First-principles data

[r²SCAN + T-matrix and Boltzmann transport] indium gallium zinc oxide (ZnInGaO₄) (R3m), P substitutional on O (P_O), ordered cell, site: O (nearest neighbors 3 Ga, 1 Zn), charge state: +1, P off-site after relaxation, defect conc.: 1e20 cm^-3, carrier scattering excluded, directional avg. (remark: this method missed its lab check on dopants that give free carriers; the defect's scattering is probably a little low; the real, disordered material conducts heat much less well): 200 K lattice thermal conductivity = 29.4 W m-1 K-1, 400 K lattice thermal conductivity = 14.0 W m-1 K-1, 600 K lattice thermal conductivity = 9.37 W m-1 K-1
[r²SCAN ΔSCF on r²SCAN+rVV10 geometries] hydrogen-terminated silicon (110) with one hydrogen atom on each outermost silicon atom, Xe atom (no bond to the surface) of reacted XeF2 (split into Xe (with no bond to the surface) and 2 × F (on Si)), adsorbed at an areal density of 0.80/nm² (remark: not checked against measurements; other products may be lower): Xe 3d5/2 BE shift from Xe with 2 bonded F neighbors in XeF₂ vapor = -4.55 eV, initial-state contribution to the Xe 3d5/2 core-level shift relative to Xe bonded to 2 F in gas-phase XeF₂ = -3.53 eV, final-state term of ΔBE(Xe 3d5/2) vs. gas-phase XeF₂ (reference Xe bonded to 2 F) = -1.02 eV
[PBEsol ΔSCF on r²SCAN+rVV10 geometries] β-Si₃N₄(0001) termination carrying 6.0 NH₂ + 6.0 NH per nm², Si atom (in ClH7HfN3Si; bonded to 2 H, 2 N and Cl) of the adsorbed product of the step Hf-N-H* + SiH2Cl2 → Hf-N-SiH2Cl* + HCl (earlier: HfCl4 binds at N-H and loses Cl as HCl, then NH3 replaces the grafted group's Cl with NH2, releasing HCl (three times)), adsorbed at an areal density of 0.67/nm² (remark: its lab check passed, but had no case like this; the product may have lower forms): Si 2p3/2 core-electron binding energy (CEBE) from the adsorbate-free substrate's vacuum level on a scale anchored to one measured line = 103.98 eV, Si 2p3/2 BE shift from the substrate signal = -0.57 eV
[B3LYP-D4/C-PCM] third transition state for Si–N bond cleavage by aqueous HF in the silicon nitride cluster model Si(OH)₃-N(SiH₃)₂, 3 further explicit waters, etchant at 1 mol/L, associative path; at this point: Si-N breaks: d(Si–N) for the bond to the leaving group = 2.358 Å, imaginary frequency magnitude = 183 cm-1
[PBEsol] sphalerite-structure GaN:(Mg,Zr) with 25 at.% Mg and 25 at.% Zr relative to all cations, fully relaxed Ga₂₄Mg₁₂Zr₁₂N₄₈ supercell, one special quasi-random structure (remark: not checked against measurements): a = 4.669 Å
[rev-vdW-DF2] Me-amd adsorbed on Al/Ni-terminated NiAl(110) precovered with 5.3 Al(CH3) per nm², 0.94 nm² cell, Me-amd: N,N'-dimethylacetamidinate (remark: an adsorbed state may be short-lived): closest N(ads)–Ni(surf) contact = 2.01 Å, closest N(ads)–Al(surf) contact = 1.96 Å, longest intra-adsorbate C-N bond length = 1.45 Å, length of the C–C bond in the adsorbed state = 1.52 Å
[PBEsol ΔSCF on r²SCAN geometries] amorphous Al₂O₃ sandwiched between TiN(001) electrodes, O atom (bonded to 4 Al at 1.89 to 2.03 Å; 3.9 Å into the amorphous Al2O3 from the electrode's outer plane) in a stack (remark: atoms' shifts narrowly missed their lab check; one small model of the interface; the stack has a lower, rebuilt form; the oxide's binding energies are probably too high): BE(O 1s) from the Fermi level after calibration against a single measured line = 532.69 eV
[r²SCAN-D4//ωB97X-D3(BJ)] the gas-phase ion-pair formation e⁻ + Mo(CO)2(PH3) → Mo(CO)2⁻ + PH3⁺ + e⁻ (remark: not checked against measurements): 0 K thermochemical threshold energy = 10.22 eV
[PBEsol + dilute-defect thermodynamics] scandium trialuminide (Al₃Sc) (Pm3̄m), Sc-on-Al antisite defect (Sc_Al) (remark: not checked against measurements): E_f^eff (300 °C, stoichiometric) = 1.65 eV, effective defect formation energy E_f,eff from the local Arrhenius slope of concentration at 300 °C, off-stoichiometric with 0.2 at.% excess Al = 3.36 eV, effective defect formation energy E_f,eff from the local Arrhenius slope of concentration at 300 °C, off-stoichiometric with 0.2 at.% excess Sc = 0.00 eV
[optB88-vdW//rev-vdW-DF2] elementary step CH₂C* + * → CH₂* + C* on Ir(111) (remark: the same calculation in rev-vdW-DF2 missed its lab check; further bonds break past the saddle): Ea from the adsorbed reactant = 1.91 eV
[ωB97X-D3(BJ)] gaseous Nb(NtBu)(OH)2⁻, singlet, anion of: (tert-butylimido)dihydroxoniobium: zero-point energy = 4.100 eV
[ωB97X-D3(BJ)] vapor-phase abstraction reaction of In(CH₃)₃ with hydrogen atoms producing In(CH₂)(CH₃)₂ and H₂: ΔS‡ (298 K, 1 bar, doublet path, vs. separated reactants) = -88.8 J/(mol K), ZPE contribution to ΔH‡ relative to the separated reactants on the doublet surface = -5.1 kJ mol⁻¹
[r²SCAN ΔSCF] TiN(001)/a-HfO₂/TiN(001) stack with 5.2 extra O atoms per nm², N atom (bonded to 5 Ti at 2.08 to 2.13 Å; 3.2 Å from the defect's centre; in the electrode's outer plane) at Cl on O's site (2.3 Å into the amorphous HfO2 from the electrode's outer plane) in a stack (remark: atoms' shifts narrowly missed their lab check; one small model of the interface; the stack has a lower, rebuilt form): BE(N 1s) from the Fermi level after calibration against a single measured line = 396.63 eV, shift in the nitrogen 1s binding energy from its average in the interior of the electrode in the structure without the defect = -0.66 eV
[B3LYP-D4/C-PCM] second intermediate in the aqueous cleavage of the Si-O bond of Si(OPO(OH)2)(OSiH3)2-OSiH3 (a cluster model of SiO2) by water (helped by H3PO4), 3 further explicit waters, etchant at 1 mol/L, associative path; at this point: adduct: d(Si–O) for the bond to the leaving group = 1.645 Å
[rev-vdW-DF2] cyclic adsorbate cyclo[C(CHC)CCHCHCCH(O)] on a Ru(101̄5) slab: q_ads (Bader) = -1.77 e, change in work function due to adsorption of one adsorbate per 1.35 nm² = -0.22 eV, maximum harmonic vibrational wavenumber of the adsorbate = 3034 cm-1
[scalar-relativistic PBE0] isolated neutral La–Tl atom pair, head-on impact, CM-frame energies, lowest electronic state obtained (remark: not checked against measurements; lacks spin-orbit coupling, which matters here): turning-point distance for a collision energy of 1 eV = 2.346 Å, turning-point distance for a collision energy of 3 eV = 2.183 Å, turning-point distance for a collision energy of 10 eV = 1.922 Å, turning-point distance for a collision energy of 30 eV = 1.637 Å, turning-point distance for a collision energy of 100 eV = 1.312 Å